compound & system & method & remark & change in the cell's dipole moment on adsorption (positive if its positive end points outward) [e Å] & zero-point correction to the adsorption energy [eV] & harmonic entropy of adsorption (250 °C, 1 bar) [J/(mol K)] \\
\hline
methylated amorphous SiO2 (a model of SiOCH), with 2.8 Si-CH3 and 1.4 OH per nm², carrying the product of O-H* + Ru(PhEt)(Et-chd) → O-Ru(PhEt)(Et-chd·H)* & H2 adsorbed, 1.45 nm² cell & r2SCAN+rVV10 & one patch of a glass that a learned potential made; the slab may have a lower form & 0.01 & 0.03 & -52 \\
amorphous Si3N4 with 4.3 NH2 and 4.3 NH per nm², carrying the product of Mo(CO)6 → Mo(CO)5* + CO & H2 adsorbed, 1.16 nm² cell & r2SCAN+rVV10 & one patch of a glass that a learned potential made; the slab has a lower form & 0.00 & 0.06 & -74 \\